Simulation summary

| formula | space group | system | theory | minimum direct G0W0 band gap (HSE06 starting point) [eV] | excess of the smallest direct quasiparticle bandgap over the fundamental one in one-shot GW from HSE06 [eV] |
|---|---|---|---|---|---|
| MgIn$_2$SnP$_4$ | #82 | start: HSE06 | G0W0@HSE06 | 1.85 | 0.00 |